Computed values

compound & system & theory & remark & result \\
\hline
amorphous Si$_3$N$_4$ with surface densities of 4.3 NH$_2$ and 4.3 NH per nm² & reaction NH2* + CF3C2H4SH → C3H4F3S* + NH3, simulation cell cross-section 1.16 nm² & r2SCAN+rVV10 & its edge-sharing tetrahedra may be unusually reactive; one patch of a glass that a learned potential made; the slab has a lower form & length of the new Si-S bond in the product 2.17 angstrom \\
amorphous SiO$_2$ slab terminated with OH at an areal density of 4.1 nm⁻² & etch step (*O)3SiF + H2S(g) → (*O)2SiF(SH) + *OH (H2S breaking the Si-O back bond), attack on the 1.63 Å bond of the Si with pre-reaction bonds to F (1.58 Å) and O (1.60, 1.61, 1.63 Å), in a cell of 1.45 nm² & r2SCAN+rVV10 & one patch of a glass that a learned potential made; one site of one small amorphous model; the reference surface relaxed to a lower form; the surface is metastable, as it has a lower form & length of the newly formed Si–S bond in the product 2.12 angstrom; length of the newly formed O–H bond in the product 0.98 angstrom \\